subsurface interstitial O beneath the Mo/Si-terminated tetragonal MoSi2(110) surface, weakest-bound O at 9.3 atoms/nm² (5/cell), most stable site at 2.15–4.3 Å depth, others still adsorbed / rev-vdW-DF2 (remark: this method missed its lab check on pure metals) / relative energy vs. surface O 3.09 eV